The recoil ejection of O from the surface of bare monoclinic ZrO2(-111) (kick along the outward normal to the O atom, which has 2 O-Zr bonds to the surface and is outermost, 1.33 nm² cell at 0 K, one trajectory after a recoil of 10.6 eV) was studied in r2SCAN molecular dynamics, where its height of the O atom above its initial position at 4.9 fs equals 0.54 angstrom, its height of the O atom above its initial position at 10.56 fs equals 1.07 angstrom, its height of the O atom above its initial position at 16.35 fs equals 1.51 angstrom, its height of the O atom above its initial position at 24.68 fs equals 2.03 angstrom, its height of the O atom above its initial position at 34.19 fs equals 2.54 angstrom and its height of the O atom above its initial position at 44.9 fs equals 3.05 angstrom. Within r2SCAN molecular dynamics, the recoil ejection of O from the surface of bare α-Al2O3(0001) (kick 25° from the outward normal at a random open azimuth to the O atom, which has 3 O-Al bonds to the surface and lies 0.14 Å below the highest atom, 1.37 nm² cell at 0 K, one trajectory after a recoil of 14.09 eV) is found to have a height of the O atom above its initial position at 44.97 fs of 3.53 angstrom, a height of the O atom above its initial position at 55.71 fs of 4.01 angstrom, a height of the O atom above its initial position at 69.5 fs of 4.51 angstrom and a height of the O atom above its initial position at 86.57 fs of 5.04 angstrom. Within r2SCAN molecular dynamics, the recoil ejection of O from the surface of α-cristobalite SiO2(101) at a coverage of 4.9 F/nm² (kick 50° from the outward normal at a random open azimuth to the O atom, which has 2 O-Si bonds to the surface and lies 1.42 Å below the highest atom, 1.63 nm² cell at 0 K, one trajectory after a recoil of 14.05 eV) is found to have a height of the O atom above its initial position at 136.83 fs of 3.52 angstrom and a height of the O atom above its initial position at 163.83 fs of 4.03 angstrom. Within r2SCAN molecular dynamics, the recoil ejection of O from the surface of adsorbate-free monoclinic HfO2(-111) (one trajectory with 10.77 eV imparted along the outward normal to O lying 0.46 Å below the uppermost atom and held to the surface by 3 O-Hf bonds, 1.31 nm² surface cell at 0 K) is found to have a height of the O atom above its initial position at 4.81 fs of 0.54 angstrom, a height of the O atom above its initial position at 10.15 fs of 1.07 angstrom, a height of the O atom above its initial position at 15.52 fs of 1.51 angstrom, a height of the O atom above its initial position at 23.76 fs of 2.04 angstrom, a height of the O atom above its initial position at 33.86 fs of 2.57 angstrom and a height of the O atom above its initial position at 43.55 fs of 3.00 angstrom.